formula  space group  system  functional  defect formation enthalpy ΔHf [eV]
YbCu4Cd  F-43m  neutral Yb-on-Cd antisite, 24-atom cell, from the pure elements  SevenNet-l3i5 (machine-learned potential)  -0.17
Ba4Zn4N  I4/mmm  V_N^0, supercell size: 36 atoms, reference: pure elements  r²SCAN  1.29